Computed values

Rb-struvite (RbMgPO$_{4}$·6H$_{2}$O) was studied in r²SCAN+rVV10, where its m$_{h}$* (DOS) equals 18 m_0, its N$_{V}$ (300 K) equals 1.9e+21 per cm³ and its energy separation between the two highest valence bands equals 0.00 eV. KLiTcCl6 (P-31c) was studied in r²SCAN+rVV10, where its elastic constant C$_{11}$ equals 35.3 GPa, its elastic constant C$_{12}$ equals 14.6 GPa, its elastic constant C$_{13}$ equals 13.6 GPa, its elastic constant C$_{33}$ equals 18.9 GPa, its elastic constant C$_{44}$ equals 10.6 GPa and its elastic constant C$_{15}$ equals 5.5 GPa. Within r²SCAN, Ba$_{4}$In$_{2}$O (I4$_{1}$/amd) is found to have a shear modulus of elasticity of 17.7 GPa, a tensile modulus of 44.8 GPa, a Poisson's ratio σ of 0.27, a density of 5.64 g/cm³, a bulk modulus of 32.2 GPa and a universal elastic anisotropy (A$_{U}$) of 0.14. Cs2Li2NpSe4 (C2/m) was studied in r²SCAN+rVV10, where its electron effective mass for density of states calculations equals 9.4 m_0, its CB effective density of states at 300 K equals 7.2e+20 per cm³, its energy offset of the next same-spin conduction band equals 0.01 eV, its valence-band hole effective mass equals 3.4 m_0, its m$_{h}$* (DOS) equals 4.2 m_0 and its N$_{V}$ (300 K) equals 2.2e+20 per cm³. Zn$_{7}$Ga (I4/mmm) was studied in r²SCAN, where its interband imaginary permittivity ε″ at 3 eV equals 10 and its interband imaginary permittivity ε″ at 5 eV equals 1.6. Within r²SCAN, Mg6AgSn5 (Cmmm) is found to have a real part ε$_{1}$ of the complex permittivity for 633 nm light of -22 and an Im(ε) at 633 nm of 15. Within r²SCAN+U, Sr$_{3}$ZnCoO$_{6}$ (C2/c) is found to have a K$_{0}$ of 126 GPa. Within HSE06, Zn$_{2}$(O$_{2}$)F$_{4}$ (Cm) is found to have a calculated E$_{gap}$ of 4.5 eV.